With r2SCAN, we obtain for NbRhGe (space group Pnma) a K0 of 221 GPa.